Computed values

We ran DFT-HSE06 on a tantalum interstitial (Ta_i) in monoclinic hafnium oxide (charge 0, spin 1/2, about C1 symmetry, nucleus: Hf with 7 O at 2.02 to 2.23 Å, 3.35 Å from the atom with the most spin) (remark: hardly checked against measurements for such a metal; the orbital term is left out, and may be large; the isotropic part lacks core polarization) and found that its ¹⁷⁷Hf HFC principal value Aii (lowest in magnitude) is 7.68 MHz, its hafnium-177 hyperfine interaction tensor eigenvalue with the middle absolute value is 7.78 MHz and its hafnium-177 hyperfine interaction tensor eigenvalue farthest from zero is 8.34 MHz.
When C on O's site in HfZrO4 (Pc) (polar orthorhombic phase, Hf and Zr in alternate (001) planes, charge -1, spin 1/2, on the O site with 2 Hf and 2 Zr at a mean 2.19 Å, about C1 symmetry, nucleus: Hf with 7 O at 2.04 to 2.25 Å, 4.23 Å from the atom with the most spin) is calculated with DFT-HSE06 (remark: this charge is never the stable one; the isotropic part lacks core polarization), the ¹⁷⁷Hf HFC principal value Aii (lowest in magnitude) is 8.95 MHz, the hafnium-177 hyperfine interaction tensor eigenvalue with the middle absolute value is 9.46 MHz and the hafnium-177 hyperfine interaction tensor eigenvalue farthest from zero is 11.0 MHz.